Calculated properties

r2SCAN on HSE06 geometries run on α-Al2O3 (R-3c), Cr on Al's site, charge -2, spin 5/2, about C3 symmetry, nucleus: O with 3 Al at 1.78 to 1.87 Å, 2.5 Å from the atom with the most spin, mean of 3 alike (remark: in a test radical the isotropic part was over 25% off the all-electron value) finished: isotropic ¹⁷O hyperfine constant A_iso = -10.6 MHz, uniaxial hyperfine constant b of the oxygen-17 nucleus (A∥ = a + 2b) = -1.20 MHz
PBEsol on HSE06 geometries run on monoclinic hafnium(IV) oxide, vanadium-for-hafnium substitution, charge +2, spin 1/2, about C1 symmetry, nucleus: O with 3 Hf at 2.14 to 2.20 Å and 1 O at 2.44 Å, with the most spin (remark: a lower, rearranged state exists) finished: isotropic ¹⁷O hyperfine constant A_iso = -23.8 MHz, uniaxial hyperfine constant b of the oxygen-17 nucleus (A∥ = a + 2b) = -82.6 MHz, quadrupolar coupling constant χ of oxygen-17 = -7.50 MHz, ∫(ρ↑ − ρ↓) dV over the atom's Voronoi cell = 0.535 electrons
r2SCAN on HSE06 geometries run on monoclinic zirconium(IV) oxide (#14), manganese-for-zirconium substitution, charge 0, spin 3/2, about C1 symmetry, nucleus: O with 1 Mn at 2.03 Å and 3 Zr at 2.17 to 2.31 Å, 2.03 Å from the atom with the most spin (remark: in a test radical the isotropic part was over 25% off the all-electron value) finished: isotropic ¹⁷O hyperfine constant A_iso = -1.27 MHz, uniaxial hyperfine constant b of the oxygen-17 nucleus (A∥ = a + 2b) = 1.81 MHz